{"formula": "amorphous In-Ga-Zn oxide (In:Ga:Zn = 2:2:1)", "case": "O atom (bonded to 1 In, 2 Ga and 1 Zn; to 1 In, 1 Ga and 1 Zn without the defect; 2.62 Å from the defect) at interstitial H (charge -1; as a hydroxyl; nearest metals Ga at 2.4 Å, Zn at 2.4 Å, Ga at 2.6 Å, In at 2.8 Å and Zn at 2.9 Å)", "xc": "LAK on r²SCAN geometries", "remark": "such values missed their lab check; a learned potential made the glass; it may ionize in a larger cell; metals trap two of the electrons, and in HSE06 such forms are almost never as stable as charge +1", "NQCC C_Q for ¹⁷O [MHz]": -2.96}
{"formula": "Hf(NH3) on Hf/N-terminated HfN(100)", "xc": "optB88-vdW//rev-vdW-DF2", "remark": "the same calculation in rev-vdW-DF2 missed its lab check; the program warned about an electronic state", "formation energy from bulk Hf and gaseous NH3 [eV]": 1.07}